* GaAlAs2 in the P-4m2 structure with 3.12% substitution of Al by Cd (3.4×10²⁰ cm⁻³), ordered alloy, periodic array of neutral dopants, at the undoped r2SCAN lattice: r²SCAN (remark: not checked against measurements) spin-orbit correction to the Fermi level's depth below the valence band maximum of the undoped host with rigid bands at the same hole density 0.074 eV
* monoclinic HfO2 in P21/c, La–Cu complex (La_Hf–Cu_i), net spin 0 μB at charge 0 and 1 μB at charge -1, in a metastable form at charge 0: DD-r2SCAN (remark: one charge is never the lowest (negative U); from an extrapolated curve; such barriers missed their lab check, and real ones can be far lower) classical electron-capture energy barrier from the crossing of the configuration-coordinate curves, initial charge 0 0.01 eV, Marcus barrier for conduction-band electron capture by the 0 charge state 0.02 eV
* GaCl3 at the mono-H-terminated Si(111) surface, one H per topmost Si, coverage 0.87 per nm², intact: r2SCAN+rVV10 distortion energy of the surface on adsorption 0.06 eV, adsorbate strain energy (distortion/interaction analysis) 0.15 eV, interaction energy (E_int) of the distorted fragments, adsorbate and surface -0.77 eV, change in nonlocal dispersion energy on adsorption -0.26 eV, change in zero-point energy upon adsorption 0.01 eV, maximum harmonic frequency of the adsorbate 433 cm⁻¹
* non-crystalline Ga2O3, O atom (bonded to 3 Ga; 3.42 Å from the defect) at an O vacancy holding two H (charge +2; as one H on metal and a hydroxyl; the missing O was bonded to 3 Ga; nearest metals Ga at 1.9 Å, Ga at 2.3 Å, Ga at 2.5 Å, Ga at 2.7 Å and Ga at 2.9 Å): r²SCAN (remark: such values missed their lab check; a learned potential made the glass) ¹⁷O QCC (C_Q) 6.45 MHz, quadrupolar asymmetry parameter ηQ 0.36
* MgZnO2 (Pmc21) with 12.5% of the Mg sites occupied by Nb (2.6×10²¹ cm⁻³), ordered alloy, periodic array of neutral dopants, at the undoped r2SCAN lattice, no spin-orbit coupling: r²SCAN (remark: the same calculation in HSE06 missed its lab check) Burstein–Moss shift ΔEBM (undoped host, rigid bands, same electron concentration) 1.588 eV, rigid-band conductivity effective mass of the pure host at the same free-electron density 0.601 m_e, unscreened Drude plasma frequency of the pure host with equivalent rigid-band electron doping 2.46 eV
* ZrHfO4 in Pc, C–H complex (C_O–H_i), on the O site with 2 Hf + 2 Zr neighbours at a mean 2.19 Å, net spin 1 μB at charge -2 and 0 μB at charge -3, in a metastable form at charge -2: HSE06 (remark: one charge is never the lowest (negative U)) mass-weighted displacement ΔQ between charge states -2 and -3 2.35 amu^½ Å, maximum displacement of any atom between the q = -2 and q = -3 geometries 0.11 angstrom
* reduced-density amorphous SiO2, reaction Si-O + H2 → Si-H + H-O of one molecule with one Si-O bond, at one 1.63 Å bond picked for a low transition state, with the attacked Si bonded to 4 O, and the leaving O to 2 Si at an angle of 125° to the bond: r2SCAN+rVV10 (remark: this method missed its lab check on reaction energies; the glass is a bond-switching model) net reaction energy E_rxn (reference: molecule in vacuum and empty glass matrix, negative values favorable) 0.91 eV
* IrO2(100)(O-terminated)/ZrO2(001)/IrO2(100)(O-terminated) supercell in short circuit, with ZrO2 in the monoclinic P21/c phase, 8 cation planes thick, clamped to the polar phase's lattice, twofold axis a along the polar phase's long axis, rutile IrO2 strained to fit the film, single domain: RPBE on r2SCAN+rVV10 geometries (remark: not checked against measurements; an electrode reconstructed; an electrode reconstructed in the reference capacitor; an interface reacted in the reference capacitor; the film didn't stay polar in the reference capacitor) energy relative to the same capacitor with a film that started polar -12 meV per formula unit
* gaseous W(CO)5(PMe3)⁻, anion of: pentacarbonyl(trimethylphosphine)tungsten: ωB97M-V//ωB97X-D3(BJ) (remark: more diffuse functions might bind the anion more) multiplicity of the electronic ground state 2
* dissociation of adsorbed CH3CH2OH into adsorbed CH3CHOH and H on CH3-precovered Ru(0001) (5.9 CH3 per nm²), 1.02 nm² cell: harmonic transition-state theory on RPBE//rev-vdW-DF2 (remark: the reactant is unbound in this method, so this means little) decadic logarithm of the forward rate coefficient in s⁻¹ at 200 °C 0.9, decadic logarithm of the forward rate coefficient in s⁻¹ at 300 °C 2.8, decadic logarithm of the forward rate coefficient in s⁻¹ at 400 °C 4.2
* amorphous oxide of In and Ga in the atomic ratio 2:1, O atom (bonded to 3 In and 1 Ga at 2.08 to 2.22 Å), defect-free, quenched sample 6: LAK on r2SCAN geometries (remark: such values missed their lab check; a learned potential made the glass) ¹⁷O QCC (C_Q) 1.06 MHz
* Na at the Cu Σ3 (111)[1-10] symmetric tilt GB (fcc), one solute atom per 0.66 nm²: r²SCAN (remark: only its sign was checked against measurements) solute-induced change in the work of separation per solute atom in the Rice-Wang model, solute staying where cleavage leaves it (negative = embrittling) -1.99 eV, change in work of separation per area, solute retained at the site exposed by cleavage -0.48 J/m^2